First-principles data

A surface W atom (bonded to H and 10 W, and to C of the adsorbate; level with the adsorbate-free surface's top heavy atom) beside intact adsorbed pyridine on bare W(110) surface (coverage 0.88 per nm²) was studied in r2SCAN on r2SCAN+rVV10 geometries, where its Bader charge on W in the ground state equals 0.12 e and its final-state Bader charge of W, including the core-hole charge equals -0.47 e.

A W atom (bonded to 6 C) of intact adsorbed W(CO)6 on bare NiSi(010), in the setting Pnma, whose b is the shortest axis (coverage 0.89 per nm²) was studied in r2SCAN on r2SCAN+rVV10 geometries (remark: the thin slab distorts; the surface is metastable, as it has a lower form; a bond of the surface opens), where its Bader charge on W in the ground state equals 1.54 e, its final-state Bader charge of W, including the core-hole charge equals 1.21 e and its increase in the adsorbate's Bader electron population with the core hole (an overestimate of the charge transfer) equals 0.86.